Simulation summary

When Zn substituting for In (site 1 of 2) in In2Al4N3P3 (P1) (1 in 4) is calculated with PET-OMAD-S (machine-learned potential), the substitution energy is -1.25 eV.